| compound | space group | system | functional | remark | result |
|---|---|---|---|---|---|
| stannite Cu2HgGeTe4 | I-42m | - | PBEsol | - | lowest optical phonon at the zone centre (negative if imaginary) 35.93 cm⁻¹ |
| indium gallium aluminum antimonide (InGa2AlSb4) | C2/m, monoclinic | - | SCAN+rVV10 | - | density of states within about 0.2 eV of the Fermi level 0.494 states/eV per atom |
| sodium iron oxide (NaFeO3) | R-3, rhombohedral | - | HSE06 | - | formation energy -1.21 eV/atom |
| LaRbKAsSe4 | P2/m, monoclinic | - | PBEsol | - | transverse speed of sound in a polycrystal 2.095 km/s; elastic Debye temperature 224.2 K |
| strontium lithium oxide (SrLiO2) | P4/mmm, tetragonal | at the lattice parameters of SrAgO2 | r2SCAN | - | density of states within about 0.2 eV of the Fermi level 1.208 states/eV per atom; mean Fermi velocity 1.809 10⁵ m/s; Drude plasma energy (mean over directions) 3.161 eV; Drude plasma energy (in the basal plane) 3.793 eV; resistivity times mean free path, ρλ (mean over directions) 10.96 10⁻¹⁶ Ω m²; resistivity times mean free path, ρλ (in the basal plane) 7.814 10⁻¹⁶ Ω m² |
| ScFe intermetallic | Pm-3m, cubic | - | r2SCAN | - | net magnetic moment 0.74 μB/atom |
| AlPS4 | I-4, tetragonal | - | HSE06@PBE | - | theoretical band gap 3.30 eV |
| ordered Hf0.75Ti0.25O2 | C2/m, monoclinic | ε_biax = -0.8% in the (001) plane | PBEsol | - | static dielectric constant 68.0 |
| Zn3PbSe3Te | P3m1, trigonal | - | r2SCAN | - | density 5.858 g/cm³; mean distance to the nearest neighbour 2.562 Å; lattice constant a 4.085 Å; lattice constant c 15.06 Å; mean distance from the Pb site to its 4 nearest neighbours 3.066 Å |
| FeCu2Ga4 intermetallic | I4/mmm, tetragonal | under biaxial strain of -3% in the (100) plane, other dimensions fixed | HSE06 | without LO-TO splitting | highest zone-center phonon frequency 336 cm-1 |
| Ag2ZnSiS4 | I-4 | +0.8% uniaxial strain along [110] | r2SCAN | - | lowest optical phonon at the zone centre (negative if imaginary) 31.33 cm⁻¹ |
| Al2PtPd intermetallic | P4/mmm, tetragonal | - | MACE-MPA-0 (machine-learned potential) | - | formation energy -0.91 eV/atom |